YScN2 (Cmmm, No. 65) by PET-OMAD-S (machine-learned potential) -> lowest optical phonon at the zone centre (negative if imaginary) 73.22 cm⁻¹
CdMg3TeSSe2 (Amm2, No. 38) by LDA -> volume 26.9 Å³ per atom
Mg5CdTeS2Se3 (Pmm2) by HISS (remark: doubtful: it includes the strain energy of another functional's geometry) -> energy of mixing from Mg5CdS3Se3 and Mg5CdTe3Se3 in the Pmm2 structure 24.19 meV/atom
HfAuZn (P-6m2, No. 187) by PET-OMat-S (machine-learned potential) -> lowest optical phonon at the zone centre (negative if imaginary) 72.96 cm⁻¹
CsInS2 (R-3m) by r²SCAN -> lowest optical phonon at the zone centre (negative if imaginary) 55.93 cm⁻¹, mean electronic relative permittivity 5.304, long-wavelength refractive index (mean over directions) 2.303, birefringence (extraordinary less ordinary index) -0.171
Sr2FeAuP2 (P-6m2, No. 187) by HSE (remark: not the ground state; doubtful: the run may have ended in a false, metastable or unconverged electronic or spin state; without LO-TO splitting) -> highest zone-center phonon 280 cm⁻¹
ThTeF2 (Pmmn), -2.4% uniaxial strain along [001] by Hartree-Fock -> volume 20.4 Å³ per atom
Be2Si2BiSb3 (C2, No. 5) by GGA-PBEsol (remark: doubtful) -> mean electronic relative permittivity 14.99, long-wavelength refractive index (mean over directions) 3.871
Hf5Co3 (P4/mmm) by SevenNet-0 (machine-learned potential) -> shear modulus (Hill average) 21.35 GPa, Young's modulus (Hill average) 60.83 GPa, elastic constant C11 168.9 GPa, elastic constant C12 125.9 GPa, elastic constant C13 115.7 GPa, elastic constant C33 160.7 GPa
ordered Sr0.5Ca0.5O (R-3m, No. 166), -1.5% biaxial strain parallel to (11-20) by PET-OMat-S (machine-learned potential) -> energy relative to the unstrained cell 4.576 meV/atom, mean in-plane stress, positive in tension -3.105 GPa
WMo2 (P4/nmm) by r²SCAN -> volume 15.7 Å³ per atom
Ag2GeS3 (Cc, No. 9), +0.5% biaxial strain parallel to (010) by GGA-PBEsol -> lowest optical phonon at the zone centre (negative if imaginary) 24.87 cm⁻¹